Calculated properties

crystal & space group & functional & mean on site force constant (Cu) [N/m] & mean on site force constant (Se) [N/m] & mean on site force constant (O) [N/m] \\
\hline
CuSe2O5 & C2/c, no. 15 & r2SCAN+rVV10 & 212 & 506 & 233 \\